{"formula": "Hf₃Zr₅C₂N₆", "sg": "Pm", "xc": "DFT (r2SCAN)", "mean Hf–neighbor distance (6 nearest neighbors) [Å]": 2.282, "mean Zr–neighbor distance (6 nearest neighbors) [Å]": 2.306}
{"formula": "NbTi₃O₈", "sg": "Cmmm", "case": "neutral O vacancy (VO) (site 3 of 3), cell size N_atoms = 24", "xc": "DFT (PBEsol)", "remark": "doubtful: the average over energy may be far from the value at the Fermi level itself, and can even change the other way", "DOS near EF (about ±0.4 eV) [states/eV per atom]": 0.502}
{"formula": "GaP", "sg": "R3̄m", "case": "Ge substituting for Ga (GeGa), substitution level 1/26", "xc": "DFT (r2SCAN)", "remark": "doubtful", "energy of substitution [eV]": 1.33}
{"formula": "Ti2NbAl9", "sg": "P-1", "case": "neutral Al vacancy (site 2 of 4), 24-atom cell, from the pure elements", "xc": "vdW-DF2", "remark": "doubtful: it includes the strain energy of another functional's geometry", "energy of formation [eV]": 2.22}
{"formula": "Li₄Cl₃Br", "sg": "R3̄m", "xc": "r2SCAN+D3(BJ)", "calculated energy band gap [eV]": 5.90}
{"formula": "Ge₂SiC (010)", "sg": "Cm", "case": "7.9 Å thick", "xc": "DFT (PBEsol)", "workfunction [eV]": 4.78}
{"formula": "HfSSe", "sg": "P3m1", "case": "nanosheet, 5-layer slab", "xc": "DFT (LDA)", "energy of cleavage [J/m^2]": 0.22}
{"formula": "Ga2PAs", "sg": "Pmn21", "case": "C substituting for P, 1 in 8", "xc": "DFT (r2SCAN)", "lattice constant a [Å]": 3.882, "b lattice parameter [Å]": 7.790, "c-axis lattice parameter [Å]": 5.498, "mean distance between the dopant and its 4 nearest neighbours [Å]": 2.025, "volume change per atom [%]": -3.099}